{"formula": "tritantalum pentanitride", "sg": "Cmcm", "case": "Zn at the Ta position, on the 8f site with 6 N neighbours at a mean 2.09 Å", "xc": "DD-RSH-CAM", "remark": "this charge state isn't settled", "distance from the Zn atom to its nearest neighbour, N (charge +1) [Å]": 1.97, "displacement of the Zn atom from the lattice site (charge +1) [Å]": 0.26, "distance from the Zn atom to its nearest neighbour, N (charge 0) [Å]": 1.98, "displacement of the Zn atom from the lattice site (charge 0) [Å]": 0.23, "distance from the Zn atom to its nearest neighbour, N (charge -3) [Å]": 1.98, "displacement of the Zn atom from the lattice site (charge -3) [Å]": 0.10}
{"formula": "alpha-trisilicon tetranitride", "case": "Zn interstitial", "xc": "HSE06", "distance from the Zn atom to its nearest neighbour, N (charge +1) [Å]": 2.15, "distance from the Zn atom to its nearest neighbour, N (charge 0) [Å]": 2.42}
{"formula": "wurtzite AlN", "sg": "P63mc", "case": "interstitial Zn", "xc": "HSE06", "distance from the Zn atom to its nearest neighbour, N (charge +2) [Å]": 1.88, "distance from the Zn atom to its nearest neighbour, N (charge 0) [Å]": 1.90, "distance from the Zn atom to its nearest neighbour, N (charge -1) [Å]": 1.84}
{"formula": "InAl7N8 (indium aluminum nitride)", "sg": "Cm", "case": "Zn at the In position, an ordered alloy", "xc": "DD-RSH-CAM", "distance from the Zn atom to its nearest neighbour, N (charge +1) [Å]": 1.91, "displacement of the Zn atom from the lattice site (charge +1) [Å]": 0.13, "distance from the Zn atom to its nearest neighbour, N (charge 0) [Å]": 1.95, "displacement of the Zn atom from the lattice site (charge 0) [Å]": 0.18, "distance from the Zn atom to its nearest neighbour, N (charge -1) [Å]": 2.01, "displacement of the Zn atom from the lattice site (charge -1) [Å]": 0.01}
{"formula": "ScAl7N8 (scandium aluminum nitride)", "sg": "Cm", "case": "Zn at the Al position, an ordered alloy, on the 2a site with 4 N neighbours at a mean 1.91 Å", "xc": "DD-RSH-CAM", "distance from the Zn atom to its nearest neighbour, N (charge +1) [Å]": 1.96, "displacement of the Zn atom from the lattice site (charge +1) [Å]": 0.49, "distance from the Zn atom to its nearest neighbour, N (charge 0) [Å]": 2.02, "displacement of the Zn atom from the lattice site (charge 0) [Å]": 0.15, "distance from the Zn atom to its nearest neighbour, N (charge -1) [Å]": 2.02, "displacement of the Zn atom from the lattice site (charge -1) [Å]": 0.03}